Calculated properties

crystal; space group; case; functional; remark; formation energy per atom [eV per atom]
CrHfN2W2; P4mm, no. 99; -; optB88-vdW; doubtful: it includes the strain energy of another functional's geometry; -0.87
Li2Ni2O6Te; C2/m, no. 12; -; HSE06; "not the ground state; doubtful: it includes the strain energy of another functional's geometry"; -1.55
Cu2PbSe2Te; Imm2, no. 44; -; HSE06; doubtful: it includes the strain energy of another functional's geometry; -0.21
Na2SnBrI3; I4mm; -; r2SCAN; -; -1.09
MnPPd; P-62m, no. 189; -; SevenNet-l3i5 (machine-learned potential); not the ground state; -0.40
Cd4S5Sn; I4/mmm, no. 139; -; MACE-MPA-0 (machine-learned potential); -; -0.48
PbZr; Cmcm, no. 63; -; PET-OMat-S (machine-learned potential); -; -0.10
Al5Co2Hf; I4/mmm, no. 139; -; r2SCAN; doubtful: it includes the strain energy of another functional's geometry; -0.48
Ni4Ru2Si10VW; C2, no. 5; -; AM05; doubtful: it includes the strain energy of another functional's geometry; -0.39
Hf2Pt6B; Fm-3m; -; LDA; doubtful: it includes the strain energy of another functional's geometry; -0.75
Hf4BC3; Pm-3m; -; PET-MAD-S 1.6 (machine-learned potential); -; -0.94
Ni3Sb2; Ibam, no. 72; -; PBEsol; -; -0.19
Zr3TiO8; P-43m; -; r2SCAN-L; -; -3.53
Cd2MgSn2Te5; R-3m, no. 166; -; LDA; doubtful: it includes the strain energy of another functional's geometry; -0.36
Ga2TeS; P3m1; P3m1 order with 17% unlike pairs; LDA; -; -0.45
ordered Sc0.6Al0.2Ga0.2N; Imm2, no. 44; -; PBEsol; -; -1.47